crystal & system & functional & remark & Ru 3d5/2 BE (vs. E$_F$, one-point calibration to experiment) [eV] & Ru 3d5/2 core-level shift with respect to the substrate line [eV] \\
\hline
bare Ru(0001) & surface Ru atom (bonded to H and 9 Ru, and to C of the adsorbate; 0.1 Å above the adsorbate-free surface's top heavy atom) beside intact adsorbed HfCp2Cl2, coverage 0.99 per nm² & PBEsol ΔSCF on r²SCAN+rVV10 geometries & its lab check passed, but had no case like this; at best metastable, as a reacted form is lower & 279.78 & -0.21 \\